Computed values

## bare CoSi2(111), ending in a Si-Co-Si trilayer, reaction H2 → H* + H*, 1.10 nm² cell
r2SCAN+rVV10 results
H-Si distance at the transition state (a bond that the reaction forms, shorter of two): 2.72 Å
H-Si distance at the transition state (a bond that the reaction forms, longer of two): 2.78 Å
H-H distance at the transition state (a bond that the reaction breaks): 0.76 Å
lower bound on the transition state's imaginary frequency: 453 cm-1
zero-point correction to the transition-state energy (relative to the separated reactants): 0.02 eV

## loss of one F atom from adsorbed SiH3F to the surface, forming SiH3* and F*, on Si-terminated TiSi2 (C54) (111)
rev-vdW-DF2 results
remark: this method missed its lab check; the saddle has no imaginary mode on a rigid slab
activation barrier from the adsorbed reactant: 0.52 eV
energy of the transition state relative to the gas-phase reactant: 0.07 eV

## C in Fd-3m, under a constant hydrostatic pressure of 4 GPa, in tension along [100], other stresses relaxed, stress and strain counted from the hydrostatic state
r²SCAN results
remark: past the first instability in r2SCAN
distance between the C-C neighbours that the load stretches most (at 32.5% tensile strain): 1.734 Å
distance between the C-C neighbours that the load stretches most (at 35% tensile strain): 1.753 Å
distance between the C-C neighbours that the load stretches most (at 37.5% tensile strain): 1.773 Å
distance between the C-C neighbours that the load stretches most (at 40% tensile strain): 1.793 Å
distance between the C-C neighbours that the load stretches most (at 42.5% tensile strain): 1.811 Å

## SiO2 on the polar faces of 4H-SiC (model 4), Si atom (bonded to 4 C at 1.78 to 1.92 Å; 1.8 Å from the defect's centre; 1.4 Å into the 4H-SiC from the interface at the C face (000-1) of 4H-SiC) at a C dangling bond (backed by three Si) (charge -1; 0.9 Å into the 4H-SiC from the interface at the C face (000-1) of 4H-SiC) in a stack
PBEsol ΔSCF on HSE06 geometries results
remark: atoms' shifts narrowly missed their lab check; one small model of the interface; the frozen core made Si's shifts 12% too large in test molecules
core-level Si 2p binding-energy shift (relative to the same atom without the defect): -0.91 eV
initial-state part of the Si 2p shift (relative to the same atom without the defect): -0.87 eV
final-state (screening) part of the Si 2p shift (relative to the same atom without the defect): -0.04 eV